Calculations on CHCCHCHCHC* on Rh(211) with rev-vdW-DF2 yield a shortest interfacial C–Rh bond, adsorbate C to surface Rh of 1.98 Å and a d$_{max}$(C-C) within the adsorbate of 1.45 Å.